DFT results

Within ωB97X-D3(BJ), gaseous TeOF⁻ (singlet, anion of: fluorooxotellurium) is found to have a harmonic vibrational wavenumber (mode 1 of 3, in increasing order) of 215 1/cm, a harmonic vibrational wavenumber (mode 2 of 3, in increasing order) of 491 1/cm and a harmonic vibrational wavenumber (mode 3 of 3, in increasing order) of 799 1/cm.
gaseous TiF2Cl2⁺ (doublet, cation of: dichlorodifluorotitanium) was studied in ωB97X-D3(BJ), where its zero-point energy correction equals 0.205 eV, its lowest harmonic vibrational frequency equals 114 1/cm and its highest normal-mode frequency (harmonic) equals 896 1/cm.